Calculations on the aqueous cleavage of the Si-O bond of Si(CH3)3-OSi(OH)3 (a cluster model of a silylated oxide or low-k film) by water (helped by ethylenediamine) (3 further explicit waters, etchant at 1 mol/L, associative path) with ωB97M-V/SMD//B3LYP-D4 (remark: this method missed its lab check; the change with temperature is unreliable) yield a Gibbs free energy barrier at 80 °C (largest rise from the reactants or any preceding minimum) of 100.1 kJ mol⁻¹ and a log10 of the reaction rate per bond in 1/s from the Eyring equation at 80 °C with 1 M etchant of -1.9.
With ωB97M-V/SMD//B3LYP-D4, we obtain for the aqueous cleavage of the Si-O bond of Si(OSiH3)2Cl-OSiH3 (a cluster model of SiO2) by water (3 further explicit waters, in pure water, associative path) (remark: this method missed its lab check; the change with temperature is unreliable) a Gibbs free energy barrier at 80 °C (largest rise from the reactants or any preceding minimum) of 78.0 kJ mol⁻¹, a log10 of the pseudo-first-order Eyring rate constant per bond in s⁻¹ at 80 °C in pure water of 1.3, a Gibbs free energy barrier at 160 °C (largest rise from the reactants or any preceding minimum) of 93.8 kJ mol⁻¹ and a log10 of the pseudo-first-order Eyring rate constant per bond in s⁻¹ at 160 °C in pure water of 1.6.